## Zr3MnRuAlO (F-43m)
r2SCAN results
enthalpy of formation: -1.20 eV/atom

## Rh4O3 (No. 150)
r2SCAN results
enthalpy of formation: -0.53 eV/atom

## Sc2IrO5 (No. 9)
HSE06 results
enthalpy of formation: -2.55 eV/atom

## KAgFeF6 (No. 82)
r²SCAN+U results
enthalpy of formation: -2.31 eV/atom

## La3O4F (No. 63)
r2SCAN results
enthalpy of formation: -3.80 eV/atom

## MnCo3Ga4 (No. 139)
r2SCAN results
enthalpy of formation: -0.12 eV/atom

## YBiCo2Se5 (No. 11)
r²SCAN+rVV10 results
enthalpy of formation: -0.78 eV/atom

## PtIn2Te5 (No. 51)
r²SCAN+rVV10 results
enthalpy of formation: -0.26 eV/atom

## spinel manganese thiochromite
r2SCAN results
enthalpy of formation: -1.11 eV/atom

## La5Cu4AgAl15 (No. 79), without spin polarization
r2SCAN results
enthalpy of formation: -0.50 eV/atom

## NaLiSrS2 (No. 156)
r²SCAN+rVV10 results
enthalpy of formation: -1.78 eV/atom

## PdSi3 (No. 119)
r2SCAN results
enthalpy of formation: -0.22 eV/atom

## Zn3NiS5 (No. 36)
r²SCAN+rVV10 results
enthalpy of formation: -0.73 eV/atom

## Tc3Sn (No. 59), without spin polarization
r2SCAN results
enthalpy of formation: 0.14 eV/atom

## Y2BiNiO6 (No. 4)
r²SCAN+U+rVV10 results
enthalpy of formation: -2.53 eV/atom

## Hf6AlP2 (P4/ncc)
r²SCAN+rVV10 results
enthalpy of formation: -0.91 eV/atom